DFT results

Formula	System	Functional	Remark	Energy of the transition state less that on the clean surface, both relative to the gas [eV]
elementary step MoBr4* → MoBr3* + Br* on the Si termination of Mo3Si(110) at 7.4 nm⁻² Cl precoverage	1.35 nm² of surface per periodic cell	r²SCAN+rVV10//rev-vdW-DF2	the same calculation in rev-vdW-DF2 missed its lab check on clean surfaces' barriers; the layer rearranges into a higher form than its reference, and a lower one may exist; it binds differently on the clean surface	2.52
reaction N2H4* → 2 NH2* on Ru(0001) precovered with 1.9 chd per nm²	1.59 nm² cell, chd: 1,3-cyclohexadiene	RPBE//rev-vdW-DF2	the clean surface's cell may differ in width	0.54
reaction HCOOH* → HCO* + OH* on Rh(111) precovered with 1.9 acac per nm²	1.57 nm² cell, acac: acetylacetonate	rev-vdW-DF2	this method missed its lab check on clean surfaces' barriers; the clean surface's value is doubtful; the clean surface's cell may differ in width	-0.21
surface step SiH4* + Cl* → SiH3* + HCl* on the Si-terminated (112) surface of tetragonal WSi2 with 8.0 pre-adsorbed Cl per nm²	1.24 nm² of surface per periodic cell	r²SCAN+rVV10//rev-vdW-DF2	the same calculation in rev-vdW-DF2 missed its lab check on clean surfaces' barriers; the layer has a lower arrangement that the search missed; the barrier may be too high, as the path starts above the reactants' lowest state; the surface itself rearranges; the layer rearranges into a higher form than its reference, and a lower one may exist; may include a further rebuilding of the surface	1.35
bond cleavage in HCHO* yielding CH2* and O* on the (111) facet of Ir after preadsorption of 1.9 C5H4Et per nm²	1.61 nm² of surface per periodic cell	RPBE//rev-vdW-DF2	the clean surface's cell may differ in width	0.45
Mo(PF3)6(a) → Mo(PF3)5(a) + PF3(a) on hydrogen-precovered molybdenum (110) at 4.6 H nm⁻²	1.75 nm² of surface per periodic cell	r²SCAN+rVV10//rev-vdW-DF2	the same calculation in rev-vdW-DF2 missed its lab check on clean surfaces' barriers; only an estimate, as no saddle converged; it binds differently on the clean surface; the clean surface's value is doubtful	-1.08
Si2Cl6(ads) → SiCl2SiCl3(ads) + Cl(ads) on MoSi2(112) (tetragonal, Si termination, Br precoverage 4.8 nm⁻²)	1.24 nm² of surface per periodic cell	RPBE//rev-vdW-DF2	the surface itself rearranges; the layer rearranges into a higher form than its reference, and a lower one may exist; the saddle is mainly another motion than the bond's breaking; the clean surface's value is doubtful	2.37
step AlH(CH3)2* → Al(CH3)2* + H* on Cp-precovered Al3Sc(111) (Al/Sc termination, 3.0 Cp nm⁻²)	2.03 nm² of surface per periodic cell	RPBE//rev-vdW-DF2	the surface itself rearranges; may include a further rebuilding of the surface; the clean surface was searched harder than the layer; the clean surface's cell may differ in width	0.77
reaction AlH(CH3)2* → Al(CH3)2* + H* on Al-terminated RuAl(100) precovered with 1.9 dmbd per nm²	1.61 nm² cell, dmbd: 2,3-dimethylbutadiene	rev-vdW-DF2	this method missed its lab check on clean surfaces' barriers; the clean surface's cell may differ in width	0.42
reaction SiN(CH3)2* → N(CH3)2* + Si* on Ru/Si-terminated CsCl-type RuSi(110) precovered with 6.2 C per nm²	0.97 nm² of surface per periodic cell	RPBE//rev-vdW-DF2	the saddle has no imaginary mode on a rigid slab; the surface itself rearranges; the layer rearranges into a higher form than its reference, and a lower one may exist; may include a further rebuilding of the surface; the barrier may be too low, as DFT didn't follow the whole path; the saddle is mainly another motion than the bond's breaking	0.11
reaction Ni(tmeda)Cl2* → Ni(tmeda)Cl* + Cl* on Ni/Si-terminated NiSi(111) precovered with 2.6 N(CH3)2 per nm²	1.54 nm² cell, tmeda: tetramethylethylenediamine	RPBE//rev-vdW-DF2	the barrier may be too high, as the path starts above the reactants' lowest state; may be bound too weakly, as this method favours another spin; it binds differently on the clean surface	3.07
elementary step TaF5* → TaF4* + F* on the Si termination of TaSi2(10-12) at 6.5 nm⁻² I precoverage	1.53 nm² of surface per periodic cell	rev-vdW-DF2	this method missed its lab check on clean surfaces' barriers; the search may have missed a lower arrangement of the layer; it binds differently on the clean surface	1.32
reaction Ir(cyclo[CCHCHCHCH])* → Ir* + cyclo[CCHCHCHCH]* on Si-terminated IrSi(011) (axes b < a < c) precovered with 15.3 Si per nm²	1.57 nm² of surface per periodic cell	r²SCAN+rVV10//rev-vdW-DF2	the same calculation in rev-vdW-DF2 missed its lab check on clean surfaces' barriers; the saddle has no imaginary mode on a rigid slab; the layer is metastable	-1.76
reaction NiCl2* + H* → NiCl* + HCl* on Si-terminated NiSi2(111) precovered with 7.8 H per nm²	1.15 nm² of surface per periodic cell	rev-vdW-DF2	this method missed its lab check on clean surfaces' barriers; the layer rearranges into a higher form than its reference, and a lower one may exist	0.51
reaction SiCl4* → SiCl3* + Cl* on Si-terminated C54-TiSi2(111) precovered with 3.3 (Cp) per nm²	1.82 nm² of surface per periodic cell	optB88-vdW//rev-vdW-DF2	the same calculation in rev-vdW-DF2 missed its lab check on clean surfaces' barriers; the clean surface's cell may differ in width	0.33
reaction Ni(Me-amd)2* → Ni(CH3NC(CH3)NCH2)(Me-amd)* + H* on Al/Ni-terminated NiAl(110) precovered with 2.4 Me-amd per nm²	1.64 nm² cell, Me-amd: N,N'-dimethylacetamidinate	r²SCAN+rVV10//rev-vdW-DF2	the same calculation in rev-vdW-DF2 missed its lab check on clean surfaces' barriers; it binds differently on the clean surface	1.59
Co(CO)3(NO)(ads) → Co(CO)3(ads) + NO(ads) on CoSi2(111) (Si termination, I precoverage 5.4 nm⁻²)	1.12 nm² of surface per periodic cell	rev-vdW-DF2	this method missed its lab check on clean surfaces' barriers; the clean surface's value is doubtful; only an estimate, as no saddle converged	0.85
the reaction Cu(dmap)2* → Cu(dmap)* + dmap* on Al-terminated θ-CuAl2(001) precovered with 15.9 Al per nm²	1.83 nm² cell, dmap: 1-dimethylamino-2-propoxide	optB88-vdW//rev-vdW-DF2	the same calculation in rev-vdW-DF2 missed its lab check on clean surfaces' barriers; the surface itself rearranges; the clean surface was searched harder than the layer; it binds differently on the clean surface; the clean surface's value is doubtful	0.38